Si(111) with all top-layer Si atoms singly H-terminated, reaction Si-H* + SiCl4 → Si-SiCl3* + HCl (ligand exchange on a hydrogen-ended surface), 1.15 nm² cell
functional: HSE06-D3(BJ)//r2SCAN+rVV10
remark: not checked against measurements
activation energy Ea measured from the adsorbed state: 2.64 eV
ΔETS (vs. separated reactants): 2.23 eV
reverse barrier from the adsorbed products: 2.22 eV
overall activation energy (maximum energy increase from any state to any later state, including desorption): 2.64 eV

α-cristobalite SiO2(101) with 4.9 F per nm², etch step (*O)SiF3 + CHF3(g) → *OCHF2 + SiF4(g) (CHF3 breaking the last Si-O back bond; once the site has reacted with 2 HF), 1.63 nm² cell
functional: HSE06-D3(BJ)//r2SCAN+rVV10 with a CCSD(T) cluster correction
remark: r2SCAN+rVV10 missed its lab check on barriers
Ea (from the adsorbed state): 2.85 eV
ΔETS vs. isolated reactants: 2.70 eV
reverse barrier from the adsorbed products: 2.92 eV
overall activation energy (maximum energy rise from any state to any later state, desorption included): 2.85 eV